compound, symmetry, case, method, result
Fe₃Ge, Pm3̄m, +1.6% (001) biaxial strain, HSE06 hybrid DFT, lowest optical phonon at the zone centre (negative if imaginary) 181.5 cm⁻¹
Cs₂KAlCl₆, Fm3̄m, -, HSE06 hybrid DFT, computed smallest direct gap 6.037 eV